Computed values

At the r2SCAN meta-GGA level, Mg2RhAg (space group P4/mmm) shows an imaginary part of the interband dielectric function at 3 eV of 13 and an imaginary part of the interband dielectric function at 5 eV of 2.7. At the r2SCAN meta-GGA level, Pt2Cu (space group Cmcm, No. 63) shows an imaginary part of the interband dielectric function at 0.5 eV of 121, an imaginary part of the interband dielectric function at 0.75 eV of 76, an imaginary part of the interband dielectric function at 1 eV of 62, an imaginary part of the interband dielectric function at 1.25 eV of 55, an imaginary part of the interband dielectric function at 1.5 eV of 45 and an imaginary part of the interband dielectric function at 2 eV of 25. According to r2SCAN meta-GGA, the 119Sn Mössbauer spectrum of CuSn(PO4)2 (space group P21/m) has a tin isomer shift referenced to SnO2 or CaSnO3 of -0.08 mm/s, a nuclear quadrupole splitting of Sn of -0.85 mm/s, a principal component of the electric field gradient at the tin site of 10.0 ×10²¹ V/m² and an EFG asymmetry parameter η at the Sn site of 0.41. According to r2SCAN meta-GGA, Ni2RuZnN (space group P4/mmm, No. 123) has a bare Drude plasma energy of 4.02 eV, a lowest principal unscreened plasma frequency of 2.49 eV, a lowest plasmon energy of 14.59 eV, a solar absorptivity of the opaque material of 46 %, a visible light transmission (VLT) through a 10 nm film of 30 % and a width of the hyperbolic frequency range of 0.29 eV.